{"compound": "Mo", "space_group": "#229", "system": "pair of boron and carbon interstitials, supercell of 108 sites, d(B–C) = 1.58 Å, no host neighbors in common, CN(B–Mo) = 4, CN(C–Mo) = 4", "method": "r²SCAN", "remark": "not checked against measurements; the interaction reaches far, so further shells and periodic images may matter", "binding energy (positive for attraction) [eV]": -0.973}
{"compound": "Ru", "space_group": "P63/mmc", "system": "Cl-F pair (Cl off-centre on a vacant Ru site and F off-centre on a vacant Ru site), 96-site supercell, 2.56 Å apart, on lattice sites 2.65 Å apart, sharing no host neighbours, Cl beside 4 Ru, F beside 3 Ru", "method": "r²SCAN", "remark": "this method missed its lab check on indium's pairs in Cu and Ag; may include binding to the vacancies beside the guests", "binding energy (positive for attraction) [eV]": 1.488}
{"compound": "Cu", "space_group": "#225", "system": "Co_Cu + N_i defect complex, 1.79 Å pair in a 108-site cell, 4 host atoms common to both first shells, N–Cu coordination number 5", "method": "PBEsol on rescaled r²SCAN geometries", "remark": "not checked against measurements; the functionals find different magnetic states", "binding energy (positive for attraction) [eV]": 0.773}
{"compound": "Al", "space_group": "Fm-3m", "system": "Mg-O pair (Mg on Al's site and interstitial O), 108-site supercell, 4.39 Å apart, sharing 1 host neighbour, O beside 4 Al", "method": "PBEsol on rescaled r²SCAN geometries", "remark": "not checked against measurements; may not be converged with the k-mesh", "binding energy (positive for attraction) [eV]": 0.029}